DFT results

Q: What does rev-vdW-DF2 give for the bond scission of adsorbed CH3CH2OH that gives CH3CHOH* and H* on platinum (111)?
A: The transition-state C–H bond length for the bond being broken is 1.59 Å, the ν_imag of the transition state (magnitude, slab frozen) is 780 cm⁻¹, the net atomic Bader charges summed over the adsorbate in the transition state is 0.33 e and the ZPE correction to the forward barrier is -0.15 eV.

Q: What does rev-vdW-DF2 give for the reaction Mo(CH2CHCH2)Cp(CO)2* + O* → Mo(CH2CHCH)Cp(CO)2* + OH* on Mo(110) precovered with 4.6 O per nm² (1.75 nm² cell)?
A: The transition-state C–H bond length for the bond being broken is 1.54 Å, the H-O bond length in the transition state (forming bond) is 1.17 Å, the ν_imag of the transition state (magnitude, slab frozen) is 1220 cm⁻¹, the net atomic Bader charges summed over the adsorbate in the transition state is -3.45 e and the ZPE correction to the forward barrier is -0.14 eV.